Calculations on anti-Ruddlesden-Popper Ca4Sb2O in I4/mmm (-0.8% biaxial strain in the (001) plane) with PBEsol yield an out-of-plane strain ε_⊥ for the (001) orientation of 0.484 %.
With PBEsol, we obtain for tetragonal Na2CaOF2 in P4/mmm (-0.5% isotropic strain within the (001) plane) an out-of-plane strain ε_⊥ for the (001) orientation of 0.172 %.
Calculations on tetragonal In3PAs2 in I-4m2 (-1.5% isotropic strain within the (001) plane) with PBEsol yield an out-of-plane strain ε_⊥ for the (001) orientation of 1.672 %.
With LDA, we obtain for tetragonal NaBiTi2O6 in P4mm (+1.5% isotropic strain within the (001) plane) an out-of-plane strain ε_⊥ for the (001) orientation of -2.086 %.
With PBE, we obtain for tetragonal ordered NaReAs0.5P0.5 in P4mm (+1.5% isotropic strain within the (001) plane) an out-of-plane strain ε_⊥ for the (001) orientation of -1.189 %.
Calculations on tetragonal NaMnVF6 in P42nm (+0.5% isotropic strain within the (001) plane) with r2SCAN yield an out-of-plane strain ε_⊥ for the (001) orientation of -0.410 %.
Calculations on tetragonal YCoGa5 in P4/mmm (+1.5% isotropic strain within the (001) plane) with PBE yield an out-of-plane strain ε_⊥ for the (001) orientation of -0.854 %.
Calculations on KLiTe in P4/nmm (-2% biaxial strain in the (001) plane) with PBE yield an out-of-plane strain ε_⊥ for the (001) orientation of 1.853 %.
With PBEsol, we obtain for tetragonal NbO2 in I41/amd (+1.5% isotropic strain within the (001) plane) an out-of-plane strain ε_⊥ for the (001) orientation of -0.472 %.
With PBEsol, we obtain for tetragonal CrN in I4/mmm (-4.5% isotropic strain within the (001) plane) an out-of-plane strain ε_⊥ for the (001) orientation of 1.773 %.
Calculations on tetragonal MnCo3 in P4/mmm (+1% isotropic strain within the (001) plane) with PBEsol yield an out-of-plane strain ε_⊥ for the (001) orientation of -1.251 %.
Calculations on tetragonal In6AlP7 in I-4m2 (+1.5% isotropic strain within the (001) plane) with LDA yield an out-of-plane strain ε_⊥ for the (001) orientation of -1.724 %.
Calculations on tetragonal HfTi2N3 in I4/mmm (+2.25% isotropic strain within the (001) plane) with PBE yield an out-of-plane strain ε_⊥ for the (001) orientation of -0.927 %.
Calculations on tetragonal ordered GaP0.5Sb0.5 in P-4m2 (+2.4% isotropic strain within the (001) plane) with PBE yield an out-of-plane strain ε_⊥ for the (001) orientation of -1.989 %.
With PBE, we obtain for chalcopyrite CuGaSe2 in I-42d (+3% isotropic strain within the (001) plane) an out-of-plane strain ε_⊥ for the (001) orientation of -3.438 %.
With PBEsol, we obtain for defect chalcopyrite CdGa2Te4 in I-4 (+2.4% isotropic strain within the (001) plane) an out-of-plane strain ε_⊥ for the (001) orientation of -2.632 %.
With r2SCAN, we obtain for tetragonal NaNb4O5F in P4/mmm (+1% isotropic strain within the (001) plane) an out-of-plane strain ε_⊥ for the (001) orientation of -0.542 %.
Calculations on Li2SrGeS4 in I-42m (-1.6% biaxial strain in the (001) plane) with LDA yield an out-of-plane strain ε_⊥ for the (001) orientation of 1.832 %.
With rev-vdW-DF2, we obtain for alpha-PbO in P4/nmm (-0.5% isotropic strain within the (001) plane) an out-of-plane strain ε_⊥ for the (001) orientation of 0.820 %.
With PBE, we obtain for CuAu-ordered InGaP2 in P-4m2 (-1% biaxial strain in the (001) plane) an out-of-plane strain ε_⊥ for the (001) orientation of 0.932 %.
With PBEsol, we obtain for tetragonal Sr3AlNbO7 in I4mm (-0.5% isotropic strain within the (001) plane) an out-of-plane strain ε_⊥ for the (001) orientation of 0.527 %.
Calculations on tetragonal NiGa2Se4 in I-42m (-0.5% isotropic strain within the (001) plane) with PBE yield an out-of-plane strain ε_⊥ for the (001) orientation of 0.493 %.
With PBE, we obtain for Pb2NbZrO6 in P4/mmm (-1% biaxial strain in the (001) plane) an out-of-plane strain ε_⊥ for the (001) orientation of 0.718 %.
Calculations on MgAl2S2Se2 in I41md (+3.6% biaxial strain in the (001) plane) with PBEsol yield an out-of-plane strain ε_⊥ for the (001) orientation of -5.002 %.